{"compound": "wet-etch reaction in which HF in water breaks the Si-Si bond of silicon modeled as a Si(OH)₃-SiF₃ cluster", "system": "3 further explicit waters, etchant at 1 mol/L, associative path", "method": "r2SCAN-D4/SMD//B3LYP-D4", "remark": "this method missed its lab check", "ΔG‡(25 °C, largest rise from reactants or any earlier minimum) [kJ mol⁻¹]": 43.1, "log10(k_Eyring/s⁻¹) per bond at 25 °C with 1 mol/L etchant": 5.2}
{"compound": "single Ag atom adsorbed on the bare (1̄11) surface of monoclinic ZrO₂", "method": "transition-state theory on HSE06//r2SCAN+rVV10 with r2SCAN+rVV10's prefactor", "remark": "the same calculation in r2SCAN+rVV10 missed its lab check on barriers", "k_hop per path along the easiest direction (T = 25 °C) [s⁻¹]": 2.3e+09, "k_hop per path along the easiest direction (T = 100 °C) [s⁻¹]": 9.8e+09, "k_hop per path along the easiest direction (T = 250 °C) [s⁻¹]": 5.2e+10, "k_hop per path along the easiest direction (T = 400 °C) [s⁻¹]": 1.3e+11}
{"compound": "cubic calcium fluoride", "system": "gold at the calcium position", "method": "DD-RSH-CAM", "remark": "a further charge may be stable; this method missed its lab check", "lower limit of the stable charge states [e]": -4}
{"compound": "In₂O₃ in the amorphous state", "system": "O atom (bonded to 4 In; to 3 In without the defect; 3.64 Å from the defect) at an O vacancy with one H 2.6 Å away (charge -1; as H on metal; the missing O was bonded to 4 In; the metals nearest to the vacant site are In at 1.8 Å, In at 2.1 Å, In at 2.3 Å, In at 3.0 Å and In at 3.9 Å)", "method": "HSE06 on r2SCAN geometries", "remark": "such values missed their lab check; a learned potential made the glass; it may ionize in a larger cell; metals trap two of the electrons, and in HSE06 such forms are almost never as stable as charge +1", "nuclear quadrupole coupling constant C_Q of ¹⁷O [MHz]": -3.18}
{"compound": "cubic yttrium oxide", "system": "aluminum at the yttrium position paired with aluminum at the yttrium position, in its lowest form at each charge", "method": "r²SCAN", "remark": "not checked against measurements", "acceptor ionization energy (0/-1) [eV]": 4.41, "pressure coefficient of the (0/-1) transition level relative to the valence band maximum [meV/GPa]": 20, "pressure dependence of the (0/-1) level depth below EC, d(EC − ET)/dP [meV/GPa]": 7}
{"compound": "IGZO", "space_group": "P2/m, #10", "system": "nitrogen at the oxygen position paired with lithium at the zinc position, with its cations ordered, on the O site with 2 Ga + 2 Zn neighbours at a mean 2.03 Å, net spin 1 μB at charge +3 and 2 μB at charge +2, in a metastable form at charge +3", "method": "DD-r2SCAN", "remark": "it has rearranged away from the named sites; one charge is never the lowest (negative U); such values missed their lab check", "effective phonon energy at charge +3, +3/+2 configuration coordinate [meV]": 31, "relaxation energy in charge state +2, from the equilibrium geometry of charge state +3 [eV]": 1.63, "electron–phonon coupling strength (Huang–Rhys factor) in charge state +2, from the geometry of charge state +3": 43, "effective phonon energy at charge +2, +3/+2 configuration coordinate [meV]": 35, "emission bandwidth at 0 K for electron capture by a center of charge +3 [eV]": 0.60}
{"compound": "displacement of one H₂O from [Y(H₃SiO₄)(H₂O)₇]²⁺(aq) by H₃SiO₄⁻(aq) to form [Y(H₃SiO₄)₂(H₂O)₆]⁺(aq)", "system": "ligand, in any protonation state: silicate", "method": "ωB97M-V/C-PCM//B3LYP-D4 with no outer waters", "remark": "the same calculation in ωB97M-V/SMD missed its lab check", "log stability constant (log₁₀ K) at 25 °C": 15.4}
{"compound": "α-quartz silica", "system": "hafnium at the silicon position paired with carbon at the silicon position, charge +1, spin 1/2, about C1 symmetry, nucleus: Si with 4 O at 1.60 to 1.62 Å, 3.38 Å from the atom with the most spin", "method": "r2SCAN on HSE06 geometries", "integrated spin magnetization in the atom's Voronoi volume [electrons]": 0.000}
{"compound": "the reaction Si3H8* → SiH3SiH2* + SiH3* on Si-terminated tetragonal MoSi2(112) precovered with 8.1 Cl per nm²", "system": "1.24 nm² cell", "method": "RPBE//rev-vdW-DF2", "remark": "not checked against measurements; the surface itself rearranges; the layer rearranges into a higher form than its reference, and a lower one may exist; the layer has a lower arrangement that the search missed; may include a further rebuilding of the surface", "reaction energy at infinite separation of the adsorbed species [eV]": 1.59}
{"compound": "polar orthorhombic (Pca21) Hf0.5Zr0.5O2 with Y on 9.38% of the cation sites and V on 9.38% of the cation sites", "system": "stress-free, one quasi-random Hf13Zr13Y3V3O64 cell, single domain, axis 1 the long one and 3 along the polarization as counted from fluorite", "method": "r²SCAN", "remark": "not checked against measurements; the polar phase is strongly distorted", "stiffness coefficient C44 [GPa]": 55, "stiffness coefficient C55 [GPa]": 16, "stiffness coefficient C66 [GPa]": 65}
{"compound": "Al(CH3)3 adsorbed on Mo(321) precovered with 10.8 F per nm²", "system": "1.11 nm² cell", "method": "rev-vdW-DF2", "remark": "a pose with a barely broken bond is lower; an adsorbed state may be short-lived; it may split as it lands", "max. Al-C bond length (adsorbate) [Å]": 1.99}
{"compound": "amorphous oxide with a metal composition of In:Ga:Zn = 3:2:1", "system": "O atom (bonded to 1 In and 2 Ga; 2.77 Å from the defect) at an O vacancy (charge 0; the missing O was bonded to 3 In and 1 Ga; nearest metals Ga at 1.6 Å, In at 2.0 Å, In at 2.6 Å, In at 2.6 Å and In at 3.6 Å)", "method": "r²SCAN", "remark": "not checked against measurements; a learned potential made the glass; with the core hole its sign may differ", "initial-state chemical shift of the O 1s binding energy from its mean in the defect-free film [eV]": 0.05, "O 1s binding energy shift in the initial-state approximation, relative to the same atom without the defect [eV]": -0.12}
{"compound": "aluminum nitride", "system": "missing aluminum atom paired with scandium at the aluminum position, net spin 2 μB at charge +1 and 3 μB at charge 0, in a metastable form at charge 0", "method": "DD-r2SCAN", "remark": "the spin is unsure; may be a broken-symmetry spin state; the pair isn't bound at some charges; such values missed their lab check", "relaxation energy in charge state +1, from the equilibrium geometry of charge state 0 [eV]": 0.68, "electron–phonon coupling strength (Huang–Rhys factor) in charge state +1, from the geometry of charge state 0": 13, "effective phonon energy at charge +1, +1/0 configuration coordinate [meV]": 42, "relaxation energy in charge state 0, from the equilibrium geometry of charge state +1 [eV]": 0.53, "electron–phonon coupling strength (Huang–Rhys factor) in charge state 0, from the geometry of charge state +1": 10, "effective phonon energy at charge 0, +1/0 configuration coordinate [meV]": 40}
{"compound": "amorphous In-Ga-Zn oxide (In:Ga:Zn = 3:1:2)", "system": "O atom (neighbours Ga at 1.82 Å (which has 4 O), Zn at 2.00 Å (3 O), In at 2.11 Å (5 O), Zn at 2.24 Å (6 O); 2.41 Å from the defect) at an O vacancy holding one H (charge -1; as H on metal; the missing O was bonded to 1 In and 2 Zn; nearest metals Zn at 1.8 Å, In at 1.9 Å, Zn at 1.9 Å, In at 3.1 Å and Ga at 3.5 Å)", "method": "LAK ΔSCF on r2SCAN geometries", "remark": "not checked against measurements; a learned potential made the glass; it may ionize in a larger cell; metals trap two of the electrons, and in HSE06 such forms are almost never as stable as charge +1; without the cell's charged background, about 0.2 eV higher per unit of positive charge", "O 1s core-level binding energy shift relative to the O average in the defect-free film [eV]": -0.17}
{"compound": "Hf(NH)Br₄ on Hf/N-terminated HfN(100)", "method": "rev-vdW-DF2", "N–H bond distance in the adsorbate [Å]": 1.02}
{"compound": "O-site vacancy in 5:1 In:Ta amorphous oxide (cation atomic ratio)", "system": "mean over sites", "method": "HSE06 (relaxed in HSE06)", "remark": "a learned potential made the glass; probably too shallow; leaves out levels buried in the valence band, so may be too shallow; some of its traps are shallow in r2SCAN, and may ionise in a larger cell", "occupied Kohn–Sham defect level relative to the CBM, q = 0 [eV]": -1.38}